Calculated properties

## InMe3 adsorbed on β-Si3N4(0001) with 6.0 Cl and 6.0 NH per nm², molecular adsorption, coverage 0.67 nm⁻²
r2SCAN+rVV10 results
remark: at best metastable, as a reacted form is lower in r2SCAN+rVV10
shortest nonbonded distance from adsorbate In to surface Cl: 3.66 Å